Simulation summary

compound	symmetry	case	method	remark	density of states within about 0.4 eV of the Fermi level [states/eV per atom]
YRu₆P₄	P6̄m2	V_{P}× defect (6-fold site), 33-atom host supercell	r²SCAN	doubtful: the average over energy may be far from the value at the Fermi level itself, and can even change the other way	0.546
ZnAl5S8	I-4m2	neutral Zn-on-S antisite (next to 3 Al and 1 Zn), 28-atom cell	r²SCAN	-	0.172